First-principles data

We ran DFT-PBEsol on LiPt<sub>2</sub>Be (Fm-3m, #225) and found that its phonon-limited resistivity along the most conductive direction at 300 K, including spin-orbit coupling is 2.98 μΩ·cm, its ρ<sub>max</sub>/ρ<sub>min</sub> over crystal directions (SOC included) is 1, its phonon-limited resistivity at 77 K from the Ziman formula, including spin-orbit coupling is 0.43 μΩ·cm, its temperature coefficient of resistivity (TCR) due to electron-phonon scattering at 300 K, including spin-orbit interaction is 0.399 % per K, its Drude momentum relaxation time at T = 300 K including spin–orbit interaction is 30.6 fs and its Drude plasma frequency ω<sub>p</sub> from PBEsol with SOC is 7.32 eV.

We ran DFT-PBEsol on YbPb (P4/mmm, #123) and found that its phonon-limited resistivity along the most conductive direction at 300 K, including spin-orbit coupling is 14.39 μΩ·cm, its ρ<sub>max</sub>/ρ<sub>min</sub> over crystal directions (SOC included) is 2.52, its phonon-limited resistivity at 77 K from the Ziman formula, including spin-orbit coupling is 4.16 μΩ·cm and its temperature coefficient of resistivity (TCR) due to electron-phonon scattering at 300 K, including spin-orbit interaction is 0.338 % per K.